LaCuAs<sub>2</sub> (Fmm2) by DFT-r2SCAN => atomic volume 21.0 Å^3/atom
LaAu<sub>2</sub>InSn (P4/nmm) by DFT-r2SCAN => 5p-projected local density of states at the Fermi level per eV per tin atom 0.33
Au<sub>6</sub>SiBi<sub>2</sub> (Fm-3m) by DFT-r2SCAN => plasma frequency 6.94 eV, root-mean-square Fermi velocity 9.99 ×10⁵ m/s, λ × ρ<sub>0</sub> 10.4 ×10⁻¹⁶ Ω m²
MgInSn<sub>4</sub> (C2/m) by DFT-r2SCAN => 44 component of the elastic stiffness tensor in Voigt notation 8.0 GPa, 55 component of the elastic stiffness tensor in Voigt notation 22.2 GPa, 66 component of the elastic stiffness tensor in Voigt notation 17.4 GPa, 15 component of the elastic stiffness tensor in Voigt notation 9.3 GPa, 25 component of the elastic stiffness tensor in Voigt notation -6.8 GPa, 35 component of the elastic stiffness tensor in Voigt notation -1.5 GPa